First-principles data

HfZrO4 (space group Pmmn), (010) surface, 5.4 Å film
functional: LDA
ionization potential: 5.1 eV

wolframite nickel tungstate, (001) slab, 7.4 Å film
functional: revPBE
ionization potential: 6.9 eV

CuPt-ordered GaAlAs2, (11-20) slab, 8.0 Å film
functional: r2SCAN
ionization potential: 5.4 eV

GaAl3As4 (space group R3m), (11-20) slab, 6.0 Å film
functional: PBE+D3
ionization potential: 5.1 eV